At the r²SCAN+rVV10 level, the ligand transfer F* + AlCl(CH3)2 → Cl* + AlF(CH3)2, which hands Cl to a top Al atom (originally bonded to 2 O and 2 F) on fluorine-passivated α-Al2O3(0001) with 10.2 fluorine atoms per nm² (1.37 nm² surface cell) (remark: the starting site has a lower form) shows an equilibrium length of the newly formed Cl-Al bond in the optimized product structure of 2.06 Å. At the r²SCAN+rVV10 level, the ligand transfer F* + NbCl5 → Cl* + NbFCl4, which hands Cl to the added Al atom (originally bonded to 5 F) on defective α-AlF3(01-12) surface with one AlF3 added as an ad-unit (1.92 nm² surface cell) shows an equilibrium length of the newly formed Cl-Al bond in the optimized product structure of 2.06 Å.